Simulation summary

AlSbO4 in Pna21, (110) surface | r2SCAN+rVV10 | γ_surf 1.75 J/m²
Pt2PdBa in R-3m, no. 166, (0001) facet | DFT-PBEsol | γ_surf 0.97 J/m²
PtRuAs in Fm-3m, no. 225, (311) facet | r2SCAN+rVV10 | γ_surf 1.90 J/m²
Mg15PbSb8N24 in P1, no. 1, (10-1) facet | DFT-r2SCAN (remark: may be polar) | γ_surf 1.03 J/m²
Ti4ZnCuN3 in Cm, no. 8, (13-3) facet | DFT-r2SCAN | γ_surf 1.50 J/m²
Ca3Ba2Si2N6 in C2/m, no. 12, (11-2) facet | DFT-r2SCAN | γ_surf 0.71 J/m²
Rh3PbO6 in Cmcm, no. 63, (001) facet | DFT-r2SCAN | γ_surf 0.38 J/m²
rock salt lanthanum monoxide in Fm-3m, no. 225, (111) facet | r2SCAN+rVV10 | γ_surf 1.40 J/m²
PtBaAs in P-6m2, no. 187, (11-20) facet | DFT-r2SCAN | γ_surf 0.78 J/m²
BiYNa2Te4 in P2/m, no. 10, (001) facet | r2SCAN+rVV10 | γ_surf 0.44 J/m²
Mg13TlTe7Se7 in R3, no. 146, (10-11) facet | DFT-r2SCAN | γ_surf 0.37 J/m²
LaIr2Si2 in I4/mmm, (104) surface | DFT-PBEsol | γ_surf 1.76 J/m²
B6AsN4 in P-3, no. 147, (0001) facet | DFT-r2SCAN | γ_surf 0.06 J/m²
Na2Sr2(O2)3 in I213, (301) surface | DFT-r2SCAN (remark: may be polar) | γ_surf 0.71 J/m²
In4Sc6CuAg4Li5O20 in C2/m, no. 12, (203) facet | DFT-r2SCAN (remark: may be polar) | γ_surf 1.07 J/m²
Ga3Te2Se in Cm, (001) surface | r2SCAN+rVV10 | γ_surf 0.12 J/m²
SnAl3ZnN5 in I-4, no. 82, (100) facet | DFT-r2SCAN | γ_surf 2.76 J/m²
Ir3Ni2La in P6/mmm, no. 191, (21-31) facet, no spin | DFT-r2SCAN | γ_surf 2.24 J/m²
Mg3Sc4O9 in C2/m, (311) surface | DFT-PBEsol | γ_surf 1.32 J/m²
Zr5CN4 in R-3m, no. 166, (01-12) facet | DFT-r2SCAN | γ_surf 2.03 J/m²
ZnH(OH) in P3m1, (01-11) surface | DFT-r2SCAN | γ_surf 0.31 J/m²
InPb5Cs6Br18 in P-1, no. 2, (-212) facet | r2SCAN+rVV10 (remark: perhaps lowered by a distortion) | γ_surf 0.23 J/m²
MgBaH3Cl in Pnma, no. 62, (102) facet | DFT-r2SCAN | γ_surf 0.32 J/m²
RuGa2KO6 in Cmcm, no. 63, (001) facet | r2SCAN+rVV10 (remark: may be polar) | γ_surf 0.86 J/m²
Ga2CoN3 in P-4m2, no. 115, (101) facet | DFT-r2SCAN | γ_surf 1.99 J/m²
Si15O8N14 in Cmc21, no. 36, (100) facet | DFT-r2SCAN (remark: may be polar) | γ_surf 3.55 J/m²
In2Se2S in I41md, no. 109, (110) facet | r2SCAN+rVV10 (remark: perhaps lowered by a distortion) | γ_surf 0.46 J/m²
MgLi5SbSe2 in Imm2, no. 44, (051) facet | r2SCAN+rVV10 | γ_surf 0.46 J/m²
Hf3Sb2 in I4/mmm, (001) surface | DFT-r2SCAN | γ_surf 0.45 J/m²
Ta2O5 (ditantalum pentoxide) in I41/amd, no. 141, (114) facet | DFT-r2SCAN (remark: perhaps lowered by a distortion) | γ_surf 1.00 J/m²
Sc3ZrN in R-3m, (0001) surface | DFT-r2SCAN | γ_surf 1.32 J/m²
SrCoAl4 in P6/mmm, (10-10) surface, no spin | DFT-r2SCAN | γ_surf 0.85 J/m²